| formula | space group | case | functional | result |
|---|---|---|---|---|
| NiAs-type NbS | P63/mmc | +1% uniaxial strain along [1-100] | MACE-MPA-0 (machine-learned potential) | lowest ω_opt(Γ) (< 0 if imaginary) 124.9 cm^-1 |
| HfSn3S7Se | P3m1 | - | rVV10 | C13 14.64 GPa; C33 34.94 GPa; C44 9.41 GPa; Poisson's ratio (Hill) 0.257 |
| Ni8SnGe | C2/m | on the lattice of Pd8SnGe | PBEsol | magnetization M 0.16 Bohr magnetons per atom |
| SnZn₃Se₃Te | P3m1 | - | LDA | V/N 25.1 Å3/atom |
| HfSn₂S₄Se₂ | P3̄m1 | - | r2SCAN+rVV10 | ΔEf -0.96 eV atom⁻¹ |
| RhCu₂Ga | P4/mmm | +1% [110] uniaxial strain | PBEsol | lowest ω_opt(Γ) (< 0 if imaginary) 145.4 cm^-1 |
| BaAuCu | P6̄m2 | - | BLYP | θD from the mean sound velocity 175.9 K |
| HfNbTi₂C₄ | Pmm2 | - | PBEsol | bulk modulus 274 GPa |